First-principles data

* InGaAlP3 [No. 156], biaxially strained by +2.25% in the (11-20) plane, cell otherwise fixed: PBE+D3(BJ) orientationally averaged effective hole mass (harmonic average) 0.248 m0